Task: estimate the r²SCAN result for trigonal Mg4Ti2Ta3N9 in P-3m1, No. 164.
Answer: rigidity modulus 169 GPa and Young's modulus of elasticity 409 GPa

Q: What does r²SCAN give for β-manganese sulfide in F-43m, No. 216?
A: The rigidity modulus is 18 GPa and the Young's modulus of elasticity is 49 GPa.

Task: estimate the r²SCAN+rVV10 result for Li3Ti3V2Co5Ge5 in Imm2.
Answer: rigidity modulus 104 GPa and Young's modulus of elasticity 259 GPa

Q: What does r²SCAN give for monoclinic Y3O4F in C2/c, No. 15?
A: The rigidity modulus is 60 GPa and the Young's modulus of elasticity is 152 GPa.

Q: What does r²SCAN give for orthorhombic Co7ZnB4 in Amm2, No. 38?
A: The rigidity modulus is 123 GPa and the Young's modulus of elasticity is 317 GPa.

Task: estimate the r²SCAN+rVV10 result for monoclinic nitrosonium hexafluorophosphate in Pc, No. 7.
Answer: rigidity modulus 9 GPa and Young's modulus of elasticity 23 GPa

Q: What does r²SCAN+rVV10 give for orthorhombic Rb5HoO4 in Pmmn, No. 59?
A: The rigidity modulus is 6 GPa and the Young's modulus of elasticity is 18 GPa.

Q: What does r²SCAN give for monoclinic K3Na2AlGe2S8 in C2, No. 5?
A: The rigidity modulus is 8 GPa and the Young's modulus of elasticity is 20 GPa.

Task: estimate the r²SCAN result for cubic NaPbPd6O8 in Pm-3, No. 200.
Answer: rigidity modulus 52 GPa and Young's modulus of elasticity 140 GPa

Q: What does r²SCAN+rVV10 give for Ru2TaIn in Fm-3m?
A: The rigidity modulus is 128 GPa and the Young's modulus of elasticity is 327 GPa.

Q: What does r²SCAN give for orthorhombic ZnSc6S4 in Cmcm, No. 63?
A: The rigidity modulus is 53 GPa and the Young's modulus of elasticity is 134 GPa.

Q: What does r²SCAN+U give for RbNaMo2O4 in P2/m?
A: The rigidity modulus is 50 GPa and the Young's modulus of elasticity is 131 GPa.

Experimentally, TiAl3 (D0_22, I4/mmm) has a Young's modulus of 215.7 GPa. Experimentally, TiAl3 (tI8, I4/mmm) has a shear modulus of 93 GPa (polycrystal, average of single-crystal constants).
Task: estimate the r²SCAN result for tetragonal titanium trialuminide in I4/mmm, No. 139.
Answer: rigidity modulus 97 GPa and Young's modulus of elasticity 227 GPa

Task: estimate the r²SCAN result for Ta4InSnB4 in P-6m2.
Answer: rigidity modulus 115 GPa and Young's modulus of elasticity 289 GPa

Q: What does r²SCAN+rVV10 give for trigonal NaSc2S3 in P-3m1, No. 164?
A: The rigidity modulus is 48 GPa and the Young's modulus of elasticity is 117 GPa.

Task: estimate the r²SCAN+rVV10 result for Li6Cu2ZnGe3 in Imm2.
Answer: rigidity modulus 49 GPa and Young's modulus of elasticity 117 GPa

Task: estimate the r²SCAN+rVV10 result for trigonal Mg2Hf2Te4IBr3 in P3m1, No. 156.
Answer: rigidity modulus 15 GPa and Young's modulus of elasticity 36 GPa

Task: estimate the r²SCAN+rVV10 result for tetragonal YPd2Au in P4/mmm, No. 123.
Answer: rigidity modulus 54 GPa and Young's modulus of elasticity 144 GPa

Q: What does r²SCAN give for tetragonal BeSiP2 in P-4m2, No. 115?
A: The rigidity modulus is 77 GPa and the Young's modulus of elasticity is 185 GPa.

Task: estimate the r²SCAN+rVV10 result for rhombohedral La4BiPdSe3 in R3m, No. 160.
Answer: rigidity modulus 28 GPa and Young's modulus of elasticity 75 GPa

Task: estimate the r²SCAN result for monoclinic Sr2ScSbO6 in P21/c, No. 14.
Answer: rigidity modulus 88 GPa and Young's modulus of elasticity 224 GPa

Task: estimate the r²SCAN+rVV10 result for rhombohedral zirconium diselenide in R-3m, No. 166.
Answer: rigidity modulus 17 GPa and Young's modulus of elasticity 43 GPa

Q: What does r²SCAN give for rhombohedral Pb6TeO12 in R3, No. 146?
A: The rigidity modulus is 37 GPa and the Young's modulus of elasticity is 100 GPa.

Q: What does r²SCAN give for tetragonal MgHfPt2Sb2 in I-42d, No. 122?
A: The rigidity modulus is 57 GPa and the Young's modulus of elasticity is 148 GPa.

Task: estimate the r²SCAN+rVV10 result for rhombohedral thallium bismuth selenide in R-3m, No. 166.
Answer: rigidity modulus 23 GPa and Young's modulus of elasticity 58 GPa

Task: estimate the r²SCAN result for trigonal ZnNi2O3 in P-3m1, No. 164.
Answer: rigidity modulus 88 GPa and Young's modulus of elasticity 232 GPa

Q: What does r²SCAN give for orthorhombic Zr3GaO in Cmcm, No. 63?
A: The rigidity modulus is 78 GPa and the Young's modulus of elasticity is 199 GPa.

Q: What does r²SCAN give for hexagonal Co3Be4B2 in P-62m, No. 189?
A: The rigidity modulus is 140 GPa and the Young's modulus of elasticity is 349 GPa.

Task: estimate the r²SCAN+rVV10 result for tetragonal Li2HgSiSe4 in I-42m, No. 121.
Answer: rigidity modulus 16 GPa and Young's modulus of elasticity 42 GPa

Q: What does r²SCAN give for CaPtHf2O6 in Cmmm?
A: The rigidity modulus is 76 GPa and the Young's modulus of elasticity is 200 GPa.

Task: estimate the r²SCAN+U result for Cr3(P2O7)2 in P-1.
Answer: rigidity modulus 63 GPa and Young's modulus of elasticity 154 GPa

Q: What does r²SCAN+rVV10 give for triclinic Cs6Cd6Te11 in P1, No. 1?
A: The rigidity modulus is 5 GPa and the Young's modulus of elasticity is 13 GPa.